Simulation summary

formula	space group	case	theory	result
cubic Na2CdSi	No. 216	-	GGA-PBE	min. optical phonon freq. at Γ (imag. as negative) 125.8 cm-1
monoclinic Ti2TaCo3	No. 8	-	EAM (force field)	min. optical phonon freq. at Γ (imag. as negative) 84.63 cm-1
hexagonal WMoS4	No. 187	(0001) in-plane biaxial strain of -2%	LDA	min. optical phonon freq. at Γ (imag. as negative) 34.74 cm-1
trigonal CdZnSe2	No. 156	-	GGA-PBEsol	min. optical phonon freq. at Γ (imag. as negative) 38.01 cm-1
rhombohedral GeSi3	No. 160	-	CHGNet 0.3.0 (machine-learned potential)	min. optical phonon freq. at Γ (imag. as negative) 88.43 cm-1
trigonal GePbC2	No. 156	-	rev-vdW-DF2	min. optical phonon freq. at Γ (imag. as negative) 51.47 cm-1
chalcopyrite NaPN2	No. 122	-2.4% biaxial (001) strain at constant perpendicular cell length	GGA-PBEsol	min. optical phonon freq. at Γ (imag. as negative) 170.1 cm-1; mean electronic dielectric constant ε∞ 4.006; long-wavelength refractive index n∞ averaged over polarisation directions 2.002; optical birefringence (extraordinary minus ordinary) 0.005
monoclinic TaCr5N6	No. 12	-	MACE-MPA-0 (machine-learned potential)	min. optical phonon freq. at Γ (imag. as negative) 76.21 cm-1
half-Heusler YNiBi	-	(001) in-plane biaxial strain of +3%	revPBE	min. optical phonon freq. at Γ (imag. as negative) 130.8 cm-1
tetragonal K2Mg2SbBi	No. 99	-	PET-OMat-S (machine-learned potential)	min. optical phonon freq. at Γ (imag. as negative) 60.88 cm-1
orthorhombic InGa3N3As	No. 38	-	MACE-MPA-0 (machine-learned potential)	min. optical phonon freq. at Γ (imag. as negative) 74.64 cm-1
cubic NaInGeF6	No. 216	-	PET-MAD-S 1.6 (machine-learned potential)	min. optical phonon freq. at Γ (imag. as negative) 69.89 cm-1
cubic CdSn3O4	No. 221	-	GGA-PBEsol	min. optical phonon freq. at Γ (imag. as negative) -320.0 cm-1
rhombohedral magnesium iodide (MgI2)	No. 166	(0001) in-plane biaxial strain of -1.6%	PBE+D3(BJ)	min. optical phonon freq. at Γ (imag. as negative) 65.75 cm-1
hexagonal titanium disulfide (TiS2)	No. 194	uniaxial strain ∥ [0001]: -0.5%	rVV10	min. optical phonon freq. at Γ (imag. as negative) 25.37 cm-1
ZrSe2	Fm-3m	-	GGA-PBEsol	min. optical phonon freq. at Γ (imag. as negative) 127.4 cm-1